Computed values

formula; case; theory; remark; out-of-plane IR intensity per cell [km/mol]
α-cristobalite SiO2(101) slab bearing 4.9 single silanols (≡Si-OH) per square nanometer of surface; "band of the Si-C stretch of CH3 bonded to Si (mixed with the skeletal bend at Si bonded to C, two N and O; one mode per cell) at the reacting site after the step O-H* + SiMe2(NMe2)2 → O-SiMe(NMe2)2* + CH4, 1.6 nm² supercell"; DFT (PBEsol); "not checked against measurements; the product may have lower forms"; 3.2